Computed values

According to RPBE, S substituting for Cu at the coincidence interface of Al-terminated θ-CuAl2(001) with Ti(0001) (one solute atom per 1.08 nm², matched at 3:15 surface cells, rotated by 15°, Ti strained by 0.1% and -3.6%) (remark: not checked against measurements; an idealized interface, with no sites tried inside the Ti; the partner has distorted; the interface was relaxed in a higher electronic state; the solute relaxes over 1 Å off that site) has an E_seg,min (from a substitutional site in bulk CuAl₂, negative if bound) of -2.07 eV. According to r2SCAN, CuAl₂ (θ phase) (211) twin boundary with Ti on Cu sites (on a Cu site at a distance of 0.7 Å from the grain boundary plane, 1 solute atom per 0.74 nm² of boundary) (remark: not checked against measurements; a lower, rearranged form isn't counted) has a ΔE_seg from a substitutional site in bulk CuAl₂ (negative = attractive) of -0.73 eV. According to r2SCAN, Cl substituting for Cu at the coincidence interface of Al-terminated θ-CuAl2(001) with O-terminated α-quartz SiO2(0001) (substituting on the most open Cu site, one solute atom per 1.08 nm², matched at 3:5 surface cells, rotated by 15°, SiO2 strained by 3.5% and -0.4%) (remark: not checked against measurements; an idealized interface, with no sites tried inside the SiO2; the partner has distorted; a lower structure may exist; the solute relaxes over 1 Å off that site) has a ΔE_seg from a substitutional site in bulk CuAl₂ (negative = attractive) of -3.33 eV. According to RPBE, S substituting for Cu at the metastable form of the coincidence interface of Al-terminated θ-CuAl2(001) with Ta-terminated WC-type TaN(0001) (Γ = 1/1.08 atoms/nm², 3:15 interface supercell, twisted by 15°, TaN lattice strained 0.1% and -3.7%) (remark: not checked against measurements; an idealized interface, with no sites tried inside the TaN; the clean interface may be only metastable) has an E_seg,min (from a substitutional site in bulk CuAl₂, negative if bound) of -1.48 eV.